LiTlPaCl₆ (P3̄1c, #163); r2SCAN+rVV10; site moments (Pa) 0.93 μB